First-principles data

Compound; Space group; System; Method; Result
cubic AuAl2; No. 225; vacancy-mediated calcium diffusion, on Al's site, paired with a vacancy of Al; r2SCAN; "Bader charge of Ca (in the lowest state) 1.39 e; magnetic moment of Ca (in the lowest state) 0 μB; relaxation volume (in the lowest state) 10.6 Å³; shortest Ca-Au distance (in the lowest state) 2.70 Å; shortest Ca-Al distance (in the lowest state) 3.21 Å"
NiSi2; Fm-3m; Ca migration by the vacancy mechanism, on Si's site, paired with a vacancy of Si; r2SCAN; "Bader charge of Ca (in the lowest state) 1.31 e; magnetic moment of Ca (in the lowest state) 0 μB; relaxation volume (in the lowest state) 1.0 Å³; shortest Ca-Ni distance (in the lowest state) 2.42 Å; shortest Ca-Si distance (in the lowest state) 3.01 Å"